Formula; Symmetry; Case; Functional; Remark; Result
tetragonal Mg2TiO4; P4_122, No. 91; interstitial H atom (H_i), at the allowed chemical potentials that minimize its formation energy; r2SCAN with HSE06 band edges; -; defect formation energy at mid-gap 0.57 eV
monoclinic CsTh2(PO4)3; C2/c, No. 15; holes in the valence band; r2SCAN with spin–orbit coupling; -; "highest power factor normalised by the relaxation time at room temperature 6.6 ×10¹⁰ W/(m K² s); highest power factor normalised by the relaxation time at 600 K 9.1 ×10¹⁰ W/(m K² s); highest power factor normalised by the relaxation time at 900 K 9.7 ×10¹⁰ W/(m K² s)"
trigonal CsAgIrCl6; P312, No. 149; -; r2SCAN+rVV10; -; "absolute value of the spin moment μ_S at the Ag site (SOC included) 0.02 μ_B; absolute value of the spin moment μ_S at the Ir site (SOC included) 0.11 μ_B; total spin moment M_spin with spin–orbit coupling (SOC) 0.25 μB per formula unit"
trigonal ScTiSbO6; P-31c, No. 163; Sb-on-Ti antisite (SbTi); DD-RSH-CAM; further charges may be stable; (+/0) defect level below the bottom of the conduction band 1.25 eV
hexagonal CaNi2Ir3; P6/mmm, No. 191; -; DFT (r2SCAN); -; "V_zz at the Ir nucleus -17.1 ×10²¹ V/m²; η of the EFG at Ir 0.15; magnitude of e²qQ/h at the Ir site 338 MHz; highest ν_NQR(Ir) 170 MHz"
monoclinic KCr2ThO8; C2, No. 5; -; hybrid DFT (HSE06); -; computed electronic band gap 0.33 eV
tetragonal Bi2O2Te (103) grown on rhombohedral RbPrSe2 (10-11); -; -; r2SCAN+rVV10; -; dipole potential step across the interface 0.98 eV
orthorhombic MnAlF5; Immm, No. 71; -; r2SCAN with spin–orbit coupling; -; "magnetocrystalline anisotropy constant 0.029 MJ/m³; MCA energy 0.015 meV per magnetic atom"